Crystal  Symmetry  Theory  Result  observed
VTl3O4  I-43m  r2SCAN+rVV10  density 8.15 g/cm³; energy above competing phases 78 meV/atom; cohesive energy 4.54 eV/atom  -
ThAlH2  Cmcm  r2SCAN+rVV10  density 8.05 g/cm³; energy above competing phases 60 meV/atom; cohesive energy 4.17 eV/atom; states at Fermi level 0.32 per eV per atom  -
RuSbS  P21/c  DFT-r2SCAN  density 7.63 g/cm³; energy above competing phases -40 meV/atom; cohesive energy 4.47 eV/atom  density = 7.76 g/cm³ (arsenopyrite type, 298 K, X-ray density)
BaCN2  R-3m  DFT-r2SCAN  density 3.60 g/cm³; energy above competing phases 10 meV/atom; cohesive energy 5.74 eV/atom  BaCN2 (orthorhombic, Pn21a or Pnma): density = 3.11 g/cm³ (single crystal, X-ray density, X-ray diffraction)
NaHS  R3m  rev-vdW-DF2  density 1.84 g/cm³; energy above competing phases -79 meV/atom  NaHS (R-3m): density = 1.79 g/cm³ (298 K)
TaScO4  I41md  DFT-r2SCAN  density 6.76 g/cm³; energy above competing phases 28 meV/atom; cohesive energy 7.34 eV/atom  -
Ba2YAuPb2  P-4m2  DFT-PBE  density 7.73 g/cm³; energy above competing phases 114 meV/atom; cohesive energy 3.40 eV/atom; states at Fermi level 0.07 per eV per atom  -
Sn3SrBa3Si  Cm  DFT-PBEsol  density 5.22 g/cm³; states at Fermi level 0.37 per eV per atom  -
RbAg2CuTe2  C2/m  r2SCAN+rVV10  density 6.44 g/cm³; cohesive energy 3.12 eV/atom  -
HfNa2F6  P21/c  DFT-r2SCAN  density 4.73 g/cm³; energy above competing phases 2 meV/atom; cohesive energy 5.19 eV/atom  -
AlMgGe  P4/nmm  DFT-r2SCAN  density 3.69 g/cm³; energy above competing phases 139 meV/atom; cohesive energy 3.11 eV/atom; states at Fermi level 0.34 per eV per atom  -
Cs2TeS3  P21/c  r2SCAN+rVV10  density 3.72 g/cm³; energy above competing phases 26 meV/atom; cohesive energy 3.11 eV/atom  -